WMoS3Se (space group #10), two-dimensional structure, 1-layer by r2SCAN+D3(BJ) (remark: doubtful) → hole mass (harmonic mean over directions) 0.487 m_e
Bi3SbS2Se2Te2 (space group #6) by r2SCAN+D3(BJ) → hole mass (harmonic mean over directions) 0.344 m_e, energy of mixing from Sb2SSeTe and Bi2SSeTe in the Pm structure -0.156 meV/atom
CsAcSSe (space group R3m) by DFT-r2SCAN (remark: doubtful) → hole mass (harmonic mean over directions) 0.999 m_e
CaLaAgTe3 (space group #63) by DFT-PBEsol → hole mass (harmonic mean over directions) 0.490 m_e, shear modulus (Hill average) 10.84 GPa, Young's modulus (Hill average) 29.76 GPa, Poisson's ratio (Hill average) 0.373, longitudinal speed of sound in a polycrystal 2.958 km/s, transverse speed of sound in a polycrystal 1.330 km/s